LC-ωPBE predicts that In4AlAs5 [I-4m2] (on the lattice of In4AlP5) has a calculated E_gap of 5.78 eV. DFT (r2SCAN) gives ilmenite-type O3TiZn [R-3, #148] ((0001) biaxial strain, ε = -1.2%) a strain energy of 4.015 meV per atom and a ⟨σ_∥⟩ (tension positive) of -5.249 GPa.